Crystal	Space group	Theory	Formation energy [eV atom⁻¹]
PdAu2Cu2Zn2	C2/m	PET-OMAD-S (machine-learned potential)	-0.21